Calculated properties

[r2SCAN meta-GGA] monoclinic Sc2Hf5Ti2N10 in No. 12: ρ_calc = 9.20 g/cm^3, decomposition energy (negative if stable) = 51 meV/atom, cohesion energy = 7.08 eV atom⁻¹, N(EF) = 0.22 per eV per atom
[the study of a defect in HSE06 (with r2SCAN's lattice and size correction)] zircon-type scandium vanadate, Mg_Sc defect: donor ionisation energy EC − ED calculated with HSE06 = 3.17 eV, HSE06 acceptor ionisation energy of the defect, measured from the top of the valence band = 1.07 eV, HSE06 energy separation between the deepest defect level and the nearest band edge = 1.07 eV